Simulation summary

r²SCAN predicts that Ta2MoCN2 (Amm2) has a V/N of 11.4 Å³ per atom.

PBEsol predicts that MnS (Cmc21) (-0.75% uniaxial strain along [100]) has a longest S–X distance (X = first-shell neighbor) of 2.330 angstrom and an avg. transverse strain εT of 0.258 %.